one Re atom on free-standing monolayer 1H-MoTe2 with two Te vacancies, one in each face and as close as they can be was studied in r²SCAN+rVV10 (remark: this method missed its lab check; the path didn't fully converge; may not be converged), where its energy at the penetration transition state, referenced to the free atom equals -5.28 eV, its transition-state energy for passing through the sheet, relative to bulk Re equals 2.68 eV and its energy change from an adatom on the pristine sheet to the transition state for crossing the sheet equals -3.80 eV. Within r²SCAN+rVV10, one F atom on free-standing graphene with a divacancy (remark: not checked against measurements; roughly relaxed, and needn't be a minimum or a saddle) is found to have an energy at the narrowest point of the widest pore, relative to the free atom of -0.43 eV. Within RPBE-D3(0) on r²SCAN+rVV10 geometries, one F atom on a free-standing trigonal prismatic (1H) MoS2 monolayer with one top-plane S atom removed (remark: r2SCAN+rVV10 missed the one such barrier measured; bonds of the sheet break open; partly strain, at r2SCAN+rVV10's lattice constant) is found to have an ETS for permeation (relative to the free atom) of 1.86 eV, a through-sheet TS energy relative to ½ F2 of 2.84 eV and an energy at the highest point of the path through the sheet, relative to an adatom on the pristine sheet of 3.30 eV. one Mn atom on free-standing graphene with a four-atom hole (one C and its three neighbours) whose 6 rim atoms each carry one H was studied in HSE06+rVV10 on r²SCAN+rVV10 geometries (remark: the same calculation in r2SCAN+rVV10 missed its lab check), where its energy at the penetration transition state, referenced to the free atom equals -0.09 eV and its energy change from an adatom on the pristine sheet to the transition state for crossing the sheet equals -0.05 eV.